Within LAK on r²SCAN geometries, a Ga atom (bonded to 5 O; 3.85 Å from the defect) at interstitial H (charge -1; as H on metal; nearest metals Zn at 1.7 Å, Ga at 1.9 Å, In at 3.0 Å, In at 3.3 Å and Zn at 3.4 Å) in amorphous InGaZnO4 (remark: such values missed their lab check; a learned potential made the glass; usually not the lowest form at this charge) is found to have a C_Q (e²qQ/h) of ⁷¹Ga of 6.7 MHz.